a-HfO2 (6.7 OH/nm²), surface Hf atom (bonded to 6 O, and to N of the adsorbate; 3.0 Å below the adsorbate-free surface's top heavy atom) beside intact adsorbed aniline, adsorbate coverage of 0.84 per nm² by r²SCAN+rVV10 (remark: one small patch, and a learned potential made the glass) → shortest bond length Hf-O 2.05 Å, longest bond length Hf-O 2.29 Å, bond length Hf-N (to the adsorbate) 2.46 Å